Computed values

We ran MS1 on Hg3Ca3As2Sb (space group P-62m, #189) (remark: doubtful) and found that its DOS within ~0.2 eV of EF is 0.264 states/eV per atom.
We ran SOGGA11 on Ta5CN4 (space group R-3m, #166) (at 1.5 GPa) and found that its DOS within ~0.2 eV of EF is 0.351 states/eV per atom.